First-principles data

- N_O in low-density a-InGaZnO₄ (5.24 g/cm³), at an O site originally bonded to Ga at 1.82 Å, Ga at 1.89 Å, Zn at 2.03 Å: DD-PBE0 (remark: a learned potential made the glass; not checked against measurements, and a related check on crystals missed; a single hole may be bound too weakly; one site in one model) defect correlation energy U_eff 0.88 eV